Simulation summary

formula & symmetry & case & theory & formation energy [eV per atom] \\
\hline
yttrium metaborate & Cc, no. 9 & spin-paired calculation & HSE06 & -2.8 \\